Simulation summary

Within DD-r2SCAN + one-dimensional multiphonon theory with HSE06 coupling, a hydrogen interstitial defect neighboring a carbon atom occupying an oxygen lattice site in baddeleyite-type hafnium dioxide (O site type: 3 × Hf at mean 2.08 Å, spin polarization 0 μB at q = +3 and 1 μB at q = +2, metastable minimum used for q = +2) (remark: it has rearranged away from the named sites; one charge is never the lowest (negative U); the carrier changes its orbital on the way; from an extrapolated curve; near or past the s-wave limit, so it only shows fast capture; such values missed their lab check badly, and real capture can be far faster) is found to have a direct MPE electron capture cross section at 300 K (initial charge +3) of 1.4e-13 cm².